Computed values

Formula & System & Functional & Remark & Number of Bader electrons that the electrode gains from the defect & Shortest distance across the vacancy, Hf-Hf [Å] \\
\hline
an O vacancy in a stack of amorphous HfO2 between TiN(111) electrodes with 5.2 more O per nm² & 5.5 Å from the electrode's outer plane at interface 1, in the amorphous HfO2, at a site bonded to 4 Hf, 8.6×10¹³ per cm² & hybrid DFT (HSE06) & one site in one model; includes a false magnetism of the electrode & 0.15 & 3.08 \\